DFT results

Crystal & System & Functional & Remark & log10 k$_{fwd}$ (k$_{fwd}$ in s⁻¹, adsorbed reactant) at 250 °C \\
\hline
amorphous SiO2 with 4.1 OH per nm², carrying the product of O-H* + RuCpEt(CO)2 → O-Ru(C5H5)(CO)2* + C2H6 & reaction Ru(C5H5)(CO)2* + H2 → RuH(CO)2* + CpH, 1.45 nm² cell, gas at 10 Pa & transition-state theory on rev-vdW-DF2//r2SCAN+rVV10 & not checked against measurements; one patch of a glass that a learned potential made; the precursor's own reaction is doubtful; the slab has a lower form; with estimated vibrations & -5.5 \\